B3P2As (#119), +1% uniaxial deformation along [100], cell otherwise fixed; DFT (PBEsol); harmonic mean of the directional hole effective masses 0.263 m₀; E(ε) − E(0) 1.352 meV atom⁻¹; uniaxial tensile stress (negative in compression) 3.640 GPa
La2YLuO6 (#6); revPBE; harmonic mean of the directional hole effective masses 1.880 m₀
cadmium dibromide, 2D slab, constrained to the HgBr2 lattice; DFT-LDA (remark: doubtful); harmonic mean of the directional hole effective masses 1.179 m₀
ordered Ge0.375Si0.625 (#8), uniaxial strain ε = +1.5% along [100]; DFT (PBEsol) (remark: doubtful: the gap is so narrow that the bands may be inverted); harmonic mean of the directional hole effective masses 0.143 m₀
HfSnSi2O8 (I-4m2), -0.5% uniaxial strain along [001]; DFT (PBEsol); harmonic mean of the directional hole effective masses 2.353 m₀; E(ε) − E(0) 0.338 meV atom⁻¹; uniaxial tensile stress (negative in compression) -1.864 GPa
YSc2InN4 (#10), uniaxial strain ε = +1% along [001]; DFT (PBEsol); harmonic mean of the directional hole effective masses 0.398 m₀; E(ε) − E(0) 1.228 meV atom⁻¹; uniaxial tensile stress (negative in compression) 3.128 GPa
Ge2SiN4 (Cc), -1% biaxial strain in the (001) plane; DFT (PBEsol) (remark: doubtful); harmonic mean of the directional hole effective masses 1.348 m₀; E(ε) − E(0) 3.411 meV atom⁻¹
CaH12O6Br2 (#150); DFT (PBEsol) (remark: doubtful); harmonic mean of the directional hole effective masses 1.310 m₀
B3NP2 (#156); DFT-LDA; harmonic mean of the directional hole effective masses 0.364 m₀
TiSi5C6 (R3); rev-vdW-DF2; harmonic mean of the directional hole effective masses 1.573 m₀
ordered In0.375Al0.625N (#156), sheared by +0.75% between the [1-100] and [0001] axes; DFT (PBEsol); harmonic mean of the directional hole effective masses 0.601 m₀; E(ε) − E(0) 0.146 meV atom⁻¹; shear stress τ 0.498 GPa
Mg2CdZnO4 (P4/mmm); r²SCAN+rVV10 (remark: doubtful); harmonic mean of the directional hole effective masses 0.650 m₀
ordered Hf0.75Zr0.25O2 (#65); optB88-vdW (remark: doubtful); harmonic mean of the directional hole effective masses 0.735 m₀
ordered Sc0.5Al0.5N (#8), uniaxial strain ε = -1.5% along [001]; DFT (PBEsol); harmonic mean of the directional hole effective masses 0.902 m₀
TiSi6C7 (#160), uniaxial strain ε = +0.75% along [0001]; DFT (PBEsol); harmonic mean of the directional hole effective masses 0.805 m₀; E(ε) − E(0) 0.861 meV atom⁻¹; uniaxial tensile stress (negative in compression) 3.510 GPa
ordered Mg0.25Cd0.25Zn0.5S (#6); RPBE+D3; harmonic mean of the directional hole effective masses 0.550 m₀
germanium disulphide-II, biaxial ε∥ = -0.5%, (110) plane; DFT (PBEsol); harmonic mean of the directional hole effective masses 0.571 m₀; E(ε) − E(0) 0.268 meV atom⁻¹; mean biaxial stress (tension positive) -0.214 GPa
Sr2SnTiO6 (P4/mmm); SCAN (remark: doubtful); harmonic mean of the directional hole effective masses 1.142 m₀
SnZrTi2O8 (#25); DFT (PBEsol); harmonic mean of the directional hole effective masses 1.109 m₀
NaCa2LaTi4O12 (P-42m), -0.8% biaxial strain in the (100) plane; DFT (PBE); harmonic mean of the directional hole effective masses 1.786 m₀; E(ε) − E(0) 1.683 meV atom⁻¹; mean biaxial stress (tension positive) -2.905 GPa
CuPt-ordered GaAlAs2 (R3m); DFT (PBEsol); harmonic mean of the directional hole effective masses 0.137 m₀; G_VRH 41.13 GPa; polycrystalline Young's modulus (Hill) 103.4 GPa; Poisson's ratio (Voigt–Reuss–Hill average) 0.257; empirical-model Hv 6.211 GPa
orthorhombic gadolinium scandium oxide, uniaxial strain ε = +3% along [100]; MS2; harmonic mean of the directional hole effective masses 1.014 m₀; highest spin moment of any atom 6.829 μ_B
Zn2HfSnO6 (#146); DFT (PBEsol) (remark: doubtful); harmonic mean of the directional hole effective masses 3.707 m₀
CSiO4 (I41md), +2.4% uniaxial strain along [110]; mBJ; harmonic mean of the directional hole effective masses 3.040 m₀
ordered CuIn0.25Ga0.75O2 (#164), biaxial ε∥ = -2%, (10-10) plane; DFT (PBEsol) (remark: doubtful); harmonic mean of the directional hole effective masses 3.506 m₀
BaCd2P2 (#164), biaxial ε∥ = +1.6%, (0001) plane; GLLB-SC; harmonic mean of the directional hole effective masses 0.209 m₀
Sn3SiO8 (Pmmm), +2% biaxial strain in the (010) plane; DFT (PBE); harmonic mean of the directional hole effective masses 2.107 m₀; E(ε) − E(0) 12.80 meV atom⁻¹; mean biaxial stress (tension positive) 8.568 GPa
NaLaZr2O6 (Amm2); r2SCAN meta-GGA; harmonic mean of the directional hole effective masses 1.479 m₀
ordered Cd0.5Mg0.5Te (#156); DFT-LDA; harmonic mean of the directional hole effective masses 0.289 m₀
HgBrI (#115); DFT-LDA; harmonic mean of the directional hole effective masses 0.455 m₀
Li2TaNbO6 (C2); DFT (PBE) (remark: doubtful); harmonic mean of the directional hole effective masses 1.432 m₀
Sb4Se3SI4 (#6); PBE+D3(BJ); harmonic mean of the directional hole effective masses 0.991 m₀